DFT results

Al2AsSb [I-42d]; PBEsol; elastic stiffness coefficient c13: 46.94 GPa; elastic stiffness coefficient c33: 92.07 GPa; elastic stiffness coefficient c44: 43.53 GPa; νH: 0.271; empirical-model Hv: 5.076 GPa
TiIrAu, (100) film, about 13 Å thick (on the ordered crystal's own axes), with Pt for the outermost Au; r2SCAN (remark: doubtful); density of states within about 0.2 eV of the Fermi energy: 0.760 states/eV per atom
Ga2In2TeS3 [Fmm2, No. 42]; MACE-MPA-0 (machine-learned potential); formation energy: -0.47 eV/atom
SnGe5 [Pmm2, No. 25], neutral Ge_Sn defect, 24-atom cell; vdW-DF3-opt1; density of states within about 0.4 eV of the Fermi energy: 0.073 states/eV per atom
TaVSi [Pnma], (001) surface, 15.7 Å film; HSE12s; calculated energy band gap: 0.00 eV
Zn6MgO7 [R3m, No. 160]; r2SCAN; formation energy: -1.80 eV/atom
Cd4Mg4S4Te3Se [I4/mmm, No. 139]; PBEsol (remark: doubtful: the cell and its end members may not have kept one structure); ΔE_mix vs. P4/mmm MgCdSSe and P4/mmm MgCdSTe: 6.100 meV atom⁻¹
La3RuSn [P21/m]; MACE-MPA-0 (machine-learned potential); bulk modulus B0: 38 GPa
Sr5S4Se (100) [C2/m, No. 12], 6.1 Å film; HSE06; average nearest-neighbor distance: 2.758 Å; geometric slab thickness excluding atomic radii: 4.542 Å; shortest interatomic contact: 2.712 Å
RuMoNb6 [Pm-3, No. 200], Ta_Nb defect, 1 in 24; PBEsol; density of states within about 0.4 eV of the Fermi energy: 0.977 states/eV per atom
U2S3OCl4 [R3m]; rVV10; orientationally averaged effective hole mass (harmonic average): 3.031 m₀; maximum zone-centre vibrational frequency of the computational cell: 884.7 cm^-1
CrP [I41md], (100) surface, 10.5 Å film; PET-OMat-S (machine-learned potential); specific surface energy: 2.28 J/m2
RhTa (101) [P4/mmm, No. 123], 9.1 Å film; PBEsol (remark: doubtful: the cells may differ in a second way, such as a distortion that only some of them made, so their differences needn't come from the stated change); work function: 4.77 eV
Pd7Pt2 [P-31m, No. 162], neutral V_Pt defect, 27-atom cell; r2SCAN; density of states within about 0.4 eV of the Fermi energy: 1.585 states/eV per atom
PdPt6CaSr2B2 [P-1, No. 2], neutral V_Pt defect, 36-atom cell; r²SCAN+SOC; density of states within about 0.4 eV of the Fermi energy: 0.254 states/eV per atom
delafossite copper aluminum dioxide [R-3m, No. 166], Ag_Cu defect, 1 in 16; PBEsol; substitution energy E_sub: 0.57 eV
CuTaTi (100) [P4/nmm, No. 129], 8.0 Å film; r²SCAN+D3(BJ); work function: 3.62 eV
Bi4HgZnRb4Cs4 [C2/m, No. 12]; PBEsol; volume per atom: 52.0 Å³ per atom
Al2SrGe2O8 [P-3, No. 147], N_O defect (2-fold site), 1 in 24; PBEsol; substitution energy E_sub: 5.26 eV
ZrHfSSe3 [Cm, No. 8], sheet, 1 layer; HSE06@PBE; calculated energy band gap: 1.39 eV
NbW3S6Se2 [P3m1], neutral W vacancy (site 3 of 3), 48-atom cell, from the pure elements; r²SCAN+D3(BJ); defect formation enthalpy ΔHf: 5.56 eV
GaIn3TeS3 [Pm, No. 6]; MACE-MPA-0+D3(BJ) (machine-learned potential) (remark: doubtful: it relaxed to a cell whose proportions differ from the given one's by over 8%); bulk modulus B0: 32 GPa
Rh2Ti2La (100) [I4/mmm, No. 139], 4.3 Å film; r2SCAN; specific surface energy: 1.60 J/m2
BaSbH [P1, No. 1], Ge_Sb defect (7-fold site), 1 in 12; LDA; calculated E_gap (HOMO-LUMO): 0.000 eV